1. 1T-HfS2 (P-3m1), temperature: 300, mass of: Hf, mass: 72.6: Boltzmann equation in r²SCAN+rVV10, with Hf's mass set to 72.6 average lattice thermal conductivity at room temperature (BTE, r2SCAN) with the atomic mass of one element changed 17.12 W/(m K), lattice thermal conductivity along the most conductive direction at room temperature (BTE, r2SCAN, atomic mass of one element changed) 23.77 W/(m K), minimum over directions of the lattice thermal conductivity κ_l at room temperature from r2SCAN Boltzmann transport with mass substitution on one element 3.81 W/(m K), κ_L,max/κ_L,min at room temperature (r²SCAN, BTE, mass of one element modified) 6.24, isotopically pure average lattice thermal conductivity at room temperature (r2SCAN, BTE, one element's mass changed) 17.20 W/(m K), average frequency-normalised phonon broadening at room temperature from Boltzmann transport in r2SCAN with a modified mass for one element 2.14 %
2. KO3 (I4/mcm): r2SCAN G 11 GPa, E 28 GPa
3. KNbAs2O8 (P21/c): r2SCAN electronic part of the relative permittivity (ε_el) 2.91, lowest zone-centre optical mode frequency 27 cm⁻¹, max. Gamma-point phonon frequency (incl. LO/TO splitting) 1013 cm⁻¹
4. Zr3Tc2Pd (P-3m1): r2SCAN atomic volume 17.9 Å³/atom